Computed values

- bare Al(111), reaction SiH3(NiPr2) → SiH3* + NiPr2* (dissociative adsorption), 1.10 nm² cell: rev-vdW-DF2//r²SCAN+rVV10 (remark: r2SCAN+rVV10 missed its lab check on barriers; a higher saddle may lie on the way; a lower path may exist) activation barrier (from the adsorbed state) 0.79 eV, transition-state energy (relative to the separated reactants) 0.25 eV, reverse barrier 0.12 eV, overall barrier (largest rise from any state to a later one) 0.79 eV
- SiO2(101) surface (α-cristobalite) bearing 4.9 OH/nm² as single silanols, reaction O-ZnMe* + H → O-Zn* + CH4 (ligand's removal by a hydrogen atom; following O-H* + ZnMe2 → O-ZnMe* + CH4; the grafted Zn is bonded to one O of the surface), A = 1.63 nm² per surface cell: transition-state theory on ωB97M-V//r²SCAN+rVV10 (remark: not checked against measurements) log10 of the rate of crossing the barrier in s⁻¹ (from the gas at 1 Torr, per free site, 100 °C) -5.0, log10 of the rate of crossing the barrier in s⁻¹ (from the gas at 1 Torr, per free site, 200 °C) -2.8, log10 of the rate of crossing the barrier in s⁻¹ (from the gas at 1 Torr, per free site, 300 °C) -1.5, log10 of the rate of crossing the barrier in s⁻¹ (from the gas at 1 Torr, per free site, 400 °C) -0.5
- SiO2 on (1-100)-oriented GaN, O atom (bonded to 1 Si at 1.60 Å and 1 Ga at 1.84 Å with an angle of 130°; 5.0 Å from the defect's centre; 0.9 Å into the amorphous SiO2 from the interface) at an N vacancy (charge +1; 3.4 Å into the GaN from the interface) in a stack: r²SCAN ΔSCF on HSE06 geometries (remark: atoms' shifts narrowly missed their lab check; one small model of the interface) core-level O 1s binding-energy shift (relative to the mean line inside the amorphous SiO2 without the defect) -0.70 eV
- amorphous InGaZnO_x (In/Ga/Zn molar ratio 2/1/3), O atom (neighbours Zn at 2.04 Å (which has 4 O), In at 2.19 Å (5 O), In at 2.22 Å (5 O), Zn at 2.27 Å (4 O); 3.88 Å from the defect) at interstitial H (charge -1; as H on metal; nearest metals In at 1.9 Å, In at 2.0 Å, In at 3.0 Å, Zn at 3.5 Å and Zn at 3.6 Å): LAK on r²SCAN geometries (remark: such values missed their lab check; a learned potential made the glass; usually not the lowest form at this charge; includes a lasting rearrangement of the glass) quadrupole coupling C_Q of ¹⁷O 2.80 MHz, field-gradient asymmetry η 0.75